Calculated properties

We ran DFT (PBEsol) on TiFe2In in P4/mmm and found that its K_MCA (> 0 for an easy axis) is -0.283 MJ/m³, its orbital moment of the most magnetic element is 0.028 μ_B, its polycrystalline Poisson's ratio ν (Hill average) is 0.284, its polycrystalline longitudinal sound velocity is 5.920 km s⁻¹, its polycrystalline transverse sound velocity is 3.250 km s⁻¹ and its θ_D from the mean sound velocity is 453.2 K.

We ran DFT-LDA on Cu₂PdFe in I4̄m2 and found that its K_MCA (> 0 for an easy axis) is -0.207 MJ/m³, its orbital moment of the most magnetic element is 0.088 μ_B, its polycrystalline Poisson's ratio ν (Hill average) is 0.353, its polycrystalline longitudinal sound velocity is 5.339 km s⁻¹, its polycrystalline transverse sound velocity is 2.547 km s⁻¹ and its θ_D from the mean sound velocity is 374.0 K.